Formula	Space group	System	Functional	Remark	Result
AgCdSb	F-43m	r2SCAN structure	HSE06 + Boltzmann transport with a constant relaxation time	the same calculation in r2SCAN missed its lab check on Hall coefficients for a constant mean free path; without dispersion, so weakly bound layers or chains may lie too far apart; the mean Hall coefficient's sign depends on the scattering that is assumed	weak-field ordinary Hall coefficient at 295 K -2.62 ×10⁻¹⁰ m³/C
A15 IrNb3	-	at the r2SCAN equilibrium geometry	r2SCAN with spin–orbit coupling + Boltzmann transport with a constant relaxation time	the same calculation in r2SCAN missed its lab check on Hall coefficients for a constant mean free path; the mean Hall coefficient's sign depends on the scattering that is assumed	weak-field ordinary Hall coefficient at 295 K 0.357 ×10⁻¹⁰ m³/C
YAg	Pm-3m	r2SCAN structure	LAK + Boltzmann transport with a constant mean free path	the same calculation in r2SCAN missed its lab check	weak-field ordinary Hall coefficient at 295 K 1.02 ×10⁻¹⁰ m³/C
B2Nb3Ru5	P4/mbm	at the r2SCAN equilibrium geometry	r2SCAN with spin–orbit coupling + Boltzmann transport with a constant relaxation time	the same calculation in r2SCAN missed its lab check on Hall coefficients for a constant mean free path; so anisotropic that a polycrystal's value can lie far from the mean	normal Hall coefficient at 295 K (low field along a, negative for n-type conduction) 0.092 ×10⁻¹⁰ m³/C; R_H (ordinary, B → 0, B ∥ c, T = 295 K, negative if electron-like) 53.6 ×10⁻¹⁰ m³/C; low-field ordinary Hall constant at 295 K, averaged over field directions (positive if hole-like) 17.9 ×10⁻¹⁰ m³/C
Hf2Ni	I4/mcm	at the r2SCAN equilibrium geometry	r2SCAN + Boltzmann transport with a constant mean free path	this method missed its lab check; a component's sign depends on the scattering that is assumed; the bands' parts of the mean Hall coefficient nearly cancel, so unequal scattering could change even its sign	normal Hall coefficient at 295 K (low field along a, negative for n-type conduction) 3.47 ×10⁻¹⁰ m³/C; R_H (ordinary, B → 0, B ∥ c, T = 295 K, negative if electron-like) 9.56 ×10⁻¹⁰ m³/C; low-field ordinary Hall constant at 295 K, averaged over field directions (positive if hole-like) 5.50 ×10⁻¹⁰ m³/C
Li2PtH2	Immm	r2SCAN structure, axes a < b < c	r2SCAN with spin–orbit coupling + Boltzmann transport with a constant relaxation time	the same calculation in r2SCAN missed its lab check on Hall coefficients for a constant mean free path; the mean Hall coefficient's sign depends on the scattering that is assumed; so anisotropic that a polycrystal's value can lie far from the mean; numerically unsure, as it hardly conducts in one direction	normal Hall coefficient at 295 K (low field along a, negative for n-type conduction) -0.243 ×10⁻¹⁰ m³/C; ordinary low-field Hall coefficient R_H for B ∥ b at 295 K (negative for electrons) 6.32 ×10⁻¹⁰ m³/C; R_H (ordinary, B → 0, B ∥ c, T = 295 K, negative if electron-like) -0.557 ×10⁻¹⁰ m³/C; low-field ordinary Hall constant at 295 K, averaged over field directions (positive if hole-like) 1.84 ×10⁻¹⁰ m³/C
Pd5SnSi	P4/mmm	r2SCAN structure	r2SCAN with spin–orbit coupling + Boltzmann transport with a constant relaxation time	the same calculation in r2SCAN missed its lab check on Hall coefficients for a constant mean free path	normal Hall coefficient at 295 K (low field along a, negative for n-type conduction) 7.51 ×10⁻¹⁰ m³/C; R_H (ordinary, B → 0, B ∥ c, T = 295 K, negative if electron-like) 2.36 ×10⁻¹⁰ m³/C; low-field ordinary Hall constant at 295 K, averaged over field directions (positive if hole-like) 5.79 ×10⁻¹⁰ m³/C
Al2Ti	Cmmm	relaxed using the r2SCAN functional, a the shortest axis and b the longest	PBEsol + Boltzmann transport with a constant relaxation time	the same calculation in r2SCAN missed its lab check on Hall coefficients for a constant mean free path	normal Hall coefficient at 295 K (low field along a, negative for n-type conduction) -6.80 ×10⁻¹⁰ m³/C; ordinary low-field Hall coefficient R_H for B ∥ b at 295 K (negative for electrons) -3.14 ×10⁻¹⁰ m³/C; R_H (ordinary, B → 0, B ∥ c, T = 295 K, negative if electron-like) 0.357 ×10⁻¹⁰ m³/C; low-field ordinary Hall constant at 295 K, averaged over field directions (positive if hole-like) -3.19 ×10⁻¹⁰ m³/C